Computed values

crystal & space group & system & functional & remark & result & measured \\
\hline
Ti4InGa & C2/m & - & GGA-PBEsol & - & lowest optical phonon frequency at Γ (imaginary shown as negative) 98.85 cm-1 & - \\
alpha-Hf & - & (10-10) plane strained biaxially by -0.5% & GGA-PBEsol & - & resistivity ρ at 300 K 29.5 uOhm cm & unstrained Hf (hcp, P63/mmc): resistivity 30.6 μΩ cm \\
BaSrMgB2S6 & Cm, No. 8 & +2% biaxial (100) strain at constant perpendicular cell length & r²SCANh & - & computed minimum direct band gap 2.773 eV & - \\
Mg2GeO4 & Imma & - & GGA-PBEsol & - & Voigt–Reuss–Hill shear modulus 76.63 GPa; isotropic Young's modulus in the Voigt–Reuss–Hill (VRH) scheme 197.6 GPa; relative energy vs. the Fd-3m polymorph 32.23 meV per atom; Hill-averaged Poisson ratio 0.289; longitudinal wave velocity of the polycrystalline aggregate 7.823 km/s & Mg2GeO4 (olivine structure, Pnma): longitudinal speed of sound 7.31 km/s (polycrystal, bulk density 4.038 g/cm3); Mg2GeO4 (spinel, Fd-3m): shear modulus 110 GPa (single crystal, 298 K) \\
Zn7Se4S2Te & Cm, No. 8 & - & GGA-PBEsol & - & ΔH_f -0.66 eV atom⁻¹ & - \\
Sc3NiCu2 & Cmmm, No. 65 & (001) plane strained biaxially by +1.5% & PET-OMat-S (machine-learned potential) & without LO-TO splitting & top zone-centre optical mode 221 cm-1 & - \\
BaCdSn & P63mc, No. 186 & - & GGA-PBEsol & - & second-order elastic constant C33 31.84 GPa; second-order elastic constant C44 35.76 GPa; Hill-averaged Poisson ratio 0.229; longitudinal wave velocity of the polycrystalline aggregate 3.190 km/s; transverse acoustic velocity v_T in polycrystalline form 1.891 km/s; θ_D from elastic constants 198.5 K & - \\
Pd3CuGa2 & P4/mmm, No. 123 & - & MACE-MPA-0 (machine-learned potential) & - & ΔH_f -0.49 eV atom⁻¹ & - \\
Y2Zn2Al4SiGe & Amm2, No. 38 & - & HSE & - & N(E) within ~0.2 eV of E_F 0.423 states/eV per atom & - \\
Mo2ZrS3Te3 & P3m1, No. 156 & - & LDA & - & N(E) within ~0.2 eV of E_F 0.464 states/eV per atom & - \\
CaMg2Ag2 & I4/mmm, No. 139 & - & r²SCAN & without LO-TO splitting & top zone-centre optical mode 276 cm-1 & - \\
Ta2W2Ir & I4/mmm, No. 139 & - & HISS & - & lowest optical phonon frequency at Γ (imaginary shown as negative) 106.3 cm-1 & - \\
Mn2InGa & P4/mmm, No. 123 & - & PET-OMat-S (machine-learned potential) & - & bulk modulus K 84 GPa & - \\
Li4RaSb2 & R-3m, No. 166 & (0001) plane strained biaxially by -0.5% & PET-MAD-S 1.6 (machine-learned potential) & without LO-TO splitting & top zone-centre optical mode 365 cm-1 & - \\
CaMgH2N2 & Pnnm & - & SOGGA & - & bulk modulus K 97 GPa & - \\
CdZnS2 & R3m, No. 160 & - & r²SCAN & - & lowest optical phonon frequency at Γ (imaginary shown as negative) 34.15 cm-1; average electronic part of the relative permittivity 5.512; long-wavelength index of refraction (isotropic average) 2.348 & - \\